First-principles data

Compound; Symmetry; System; Functional; Result
tetragonal In4CuNi; P4/mmm, No. 123; P = 1.5 GPa; DFT (r2SCAN); lowest optical-branch frequency at the BZ center (negative for an imaginary mode) 76.47 cm^-1
rock-salt TiC; Fm-3m, No. 225; +2% [111] uniaxial strain, lateral dimensions fixed; DFT (LDA); lowest optical-branch frequency at the BZ center (negative for an imaginary mode) 526.9 cm^-1
monoclinic PbInI2Br; Cm, No. 8; -; DFT (r2SCAN); "lowest optical-branch frequency at the BZ center (negative for an imaginary mode) 11.16 cm^-1; one-third of the trace of the high-frequency dielectric tensor 5.747; n_avg (long-wavelength limit, mean over directions) 2.397"
trigonal HgCd2Mg3S6; P3m1, No. 156; -; DFT-PBEsol; lowest optical-branch frequency at the BZ center (negative for an imaginary mode) 24.75 cm^-1
Al2In2P3As; P3m1; -; DFT (r2SCAN); lowest optical-branch frequency at the BZ center (negative for an imaginary mode) 48.64 cm^-1
tetragonal BiBaRb; P4/nmm, No. 129; -; DFT-PBEsol; lowest optical-branch frequency at the BZ center (negative for an imaginary mode) 40.37 cm^-1
D022 Al3Ta; -; (100) biaxial strain, ε = -1%; PET-OMat-S (machine-learned potential); lowest optical-branch frequency at the BZ center (negative for an imaginary mode) 171.0 cm^-1
orthorhombic ordered AlP0.6As0.4; Imm2, No. 44; -; GFN1-xTB (tight binding); lowest optical-branch frequency at the BZ center (negative for an imaginary mode) 61.76 cm^-1
tetragonal SnAg2LaGe; I4mm, No. 107; -; DFT-PBEsol; "lowest optical-branch frequency at the BZ center (negative for an imaginary mode) 40.60 cm^-1; basal-plane resistivity due to electron-phonon scattering at 300 K 17.98 uOhm cm; phonon-limited electrical resistivity ρ_c at 300 K 23.32 uOhm cm; electron-phonon coupling strength λ 0.268; electronic MFP λ_e (T = 300 K) 13.15 nm"
InSb; -; uniaxial strain ε = +1.2% along [110]; DFT-PBEsol; lowest optical-branch frequency at the BZ center (negative for an imaginary mode) 173.3 cm^-1
AcCuSO6; P312; -; DFT-PBEsol; lowest optical-branch frequency at the BZ center (negative for an imaginary mode) 110.1 cm^-1
SiGe4C; I-4m2; at 3 GPa; DFT (r2SCAN); lowest optical-branch frequency at the BZ center (negative for an imaginary mode) 87.19 cm^-1